Calculated properties

non-crystalline InGaZnO$_{4}$ formed by cooling at 3 kelvin per picosecond, In atom (neighbours O at 2.07, 2.15, 2.18, 2.19, 2.22 and 2.24 Å; nearest metal Zn at 3.02 Å; 3.31 Å from the defect) at an O vacancy with one H 4.1 Å away (charge 0; as H on metal; the missing O was bonded to 1 In, 1 Ga and 1 Zn; the metals nearest to the vacant site are In at 2.2 Å, Zn at 2.3 Å, In at 2.5 Å, Zn at 2.5 Å and Zn at 3.2 Å); HSE06 on r²SCAN geometries (remark: not checked against measurements; a learned potential made the glass; the structure isn't a minimum in HSE06; it may ionize in a larger cell; this method's Ga and In couplings were 30 to 70% too small in two measured radicals; the isotropic part lacks core polarization; this form is never the stable one in HSE06); ¹¹⁵In isotropic hyperfine coupling constant: 159 MHz; smallest-magnitude principal value of the ¹¹⁵In hyperfine tensor: 156 MHz; intermediate-magnitude principal value of the ¹¹⁵In hyperfine tensor: 156 MHz; ¹¹⁵In hyperfine interaction along the principal axis of strongest coupling: 164 MHz